Simulation summary

[r2SCAN] WMoN₂ in Imm2, orthorhombic, -1% [100] uniaxial strain: cell volume per atom = 10.1 Å^3/atom